Calculated properties

Compound & Symmetry & System & Theory & Remark & Result \\
\hline
the reaction Ru(acac)2* → Ru(CH3C(O)CHC(CH2)O)(acac)* + H* on Al/Ru-terminated RuAl(110) & - & acac: acetylacetonate & optB88-vdW//rev-vdW-DF2 & the same calculation in rev-vdW-DF2 missed its lab check & forward activation barrier from the adsorbed reactant 0.53 eV \\
zircon-type HfSiO₄ & - & substitutional Co impurity at the Hf site, charge -1, spin 2, about C2v symmetry, nucleus: Si with 4 O at 1.63 to 1.64 Å, 3.61 Å from the atom with the most spin, mean of 2 alike & HSE & - & spin-up minus spin-down electron count in the atom's Voronoi cell 0.007 electrons; s-orbital spin population in the atom's PAW sphere 0.002 electrons; l = 1 component of the spin population in the atom's PAW sphere 0.005 electrons; Nd↑ − Nd↓ in the atom's PAW sphere 0.003 electrons \\
hydroxylated α-cristobalite SiO₂(101) (single silanols, 4.9 OH/nm²) & - & band of the bend of OH bonded to Hf and Si (the lower in wavenumber of 2 such; one mode per cell) at the reacting site after the step Ta-O-H* + HfCl4 → Ta-O-HfCl3* + HCl (earlier: TaCl5 binds at O-H and loses Cl as HCl, then H2O replaces the grafted group's Cl with OH, releasing HCl (four times)), simulation cell of 1.6 nm² & GGA-PBEsol & not checked against measurements; the product may have lower forms; less sure, as it couples to atoms that were held; rough, from few k-points & total in-plane IR intensity per cell (both components added) 14 km/mol \\
gas-phase formation of Rh(CH₂CHCH₂)₂(PH₂) and CH₃CHCH₂ from Rh(CH₂CHCH₂)₃ and PH₃ by protonolysis & - & - & PBE0-D3(BJ)//ωB97X-D3(BJ) & the same calculation in ωB97M-V missed its lab check on activation energies & 298 K activation enthalpy for the singlet channel measured from the separated-reactant asymptote 14.8 kJ mol⁻¹ \\
amorphous In-Zn-O with In:Zn = 5:1 & - & O atom (bonded to 3 In and 1 Zn at 1.97 to 2.28 Å), quenched, defect-free, sample ID 5 & r2SCAN with semicore states & such values missed their lab check; a learned potential made the glass & ¹⁷O NMR quadrupolar coupling parameter C_Q 2.31 MHz \\
intermetallic OsAl & Pm-3m & V_Al–He complex & PBEsol on rescaled r2SCAN geometries & not checked against measurements; the lone vacancy reconstructs, with one Os atom moved from its own site to a site of Al & log10 of the vacancy-to-host-atom ratio at which half of the helium is trapped at 100 °C -43.7; log10 of the vacancy-to-host-atom ratio at which half of the helium is trapped at 400 °C -24.2; log10 of the vacancy-to-host-atom ratio at which half of the helium is trapped at 800 °C -15.1 \\
TiN(111), with a full layer of NH in the places of the next N & - & reaction N-H* + TiCl4 → N-TiCl3* + HCl (first ligand exchange), 0.93 nm² cell & rev-vdW-DF2//r2SCAN+rVV10 & r2SCAN+rVV10 missed its lab check on barriers; a higher saddle may lie on the way; a lower path may exist & reaction barrier, largest energy increase from a minimum to a saddle 1.03 eV; energy of the transition state above the separated reactants 0.14 eV; Ea,rev (largest minimum-to-saddle rise) 0.94 eV \\
InGaZnO4 & P2/m & W on In's site next to a vacancy of Zn, with its cations ordered, on the In site with 6 O neighbours at a mean 2.19 Å, net spin 1 μB at charge +2 and 0 μB at charge +1 & HSE & - & ΔQ in the one-dimensional configuration coordinate diagram (+2/+1) 4.40 amu^½ Å; maximum atomic displacement between charge states +2 and +1 0.32 Å \\
intermetallic CuAl₂ & I4/mcm & substitutional-interstitial Si-O pair (Si on the Cu site), θ-type cell of 96 sites, r = 3.09 Å, 2 common host neighbours, 4 Al around O & r²SCAN & not checked against measurements; the lone Si has another site of nearly the same energy & pair binding energy (positive when binding is favorable) 0.007 eV \\
amorphous In-Ga-Zn oxide (In:Ga:Zn = 2:1:3) & - & In atom (bonded to 6 O; 3.45 Å from the defect) at interstitial H (charge -1; as H on metal; nearest metals Zn at 1.7 Å, Zn at 1.7 Å, Zn at 2.6 Å, Zn at 2.7 Å and Zn at 3.0 Å) & r²SCAN & not checked against measurements; a learned potential made the glass; usually not the lowest form at this charge; includes a lasting rearrangement of the glass; without the cell's charged background, about 0.2 eV higher per unit of positive charge; with the core hole its sign may differ & initial-state In 1s core-level shift (CLS) from the mean In binding energy in the defect-free film -0.22 eV; initial-state In 1s core-level binding energy shift relative to the same atom in the defect-free structure 0.20 eV \\
CH₃CH₂I adsorbed on the (0001) surface of ruthenium precovered with 1.3 dmpd per nm² & - & 1.59 nm² cell, dmpd: 2,4-dimethylpentadienyl & RPBE//rev-vdW-DF2 & the same calculation in rev-vdW-DF2 missed its lab check on clean surfaces; the clean surface's cell may differ in width & weakening of adsorption relative to the clean surface (positive if weaker) 0.20 eV \\
gaseous Sn(NH2)2 & - & name: diamidotin & binary-encounter-Bethe (BEB) theory on G0W0 levels//ωB97X-D3(BJ) & not checked against measurements & total ionization cross section at an incident electron energy of 70 eV 10.3 Å²; total ionization cross section at an incident electron energy of 100 eV 9.80 Å²; total ionization cross section at an incident electron energy of 200 eV 7.52 Å²; total ionization cross section at an incident electron energy of 500 eV 4.30 Å²; total ionization cross section at an incident electron energy of 1000 eV 2.58 Å² \\